Computed values

MACE-MPA-0 (machine-learned potential) gives CuPt2SrSi2 [P-3m1, trigonal] a volume of 18.5 Å³/atom.
r2SCAN meta-GGA predicts that the (110) surface of SrMnZrN3 [P21/m] (9.0 Å film) has a largest spin moment on one atom of 2.322 μB.
DFT (PBEsol) predicts that the (10-11) surface of IrCo [R-3m] (4.5 Å film) has a surface energy of 2.83 J/m2.
r2SCAN meta-GGA gives the (001) face of CuNaF3 [Pnma, orthorhombic] (slab thickness = 10.7 Å) (remark: doubtful: the cells may differ in a second way, such as a distortion that only some of them made, so their differences needn't come from the stated change) a calculated band gap of 1.03 eV.
DFT (PBEsol) predicts that the (010) face of Ir5V [Cmmm, orthorhombic] (slab thickness = 11.4 Å) has a surface energy of 3.05 J/m2.
r2SCAN meta-GGA predicts that a Hf_Ti center (next to 2 Ge, 2 Mo, 3 Si and 4 Ti) in Mo5Ti5Ge3Si3 [Cm, monoclinic] (site fraction 1/10) has a lattice constant a of 9.127 Å, a lattice constant b of 9.102 Å, a lattice constant c of 7.387 Å, a mean distance from the doped site to its 11 nearest neighbours of 2.863 Å and a change in volume per atom of 0.920 %.
r2SCAN meta-GGA predicts that a neutral Va_Ba center in PdBa2Se [R-3m, rhombohedral] (28-site supercell) (remark: doubtful) has a net spin moment of the cell of 2.001 μB.
PET-OMat-S (machine-learned potential) predicts that SnPd6Sb2 [P-62m, hexagonal] has a formation energy of -0.47 eV/atom.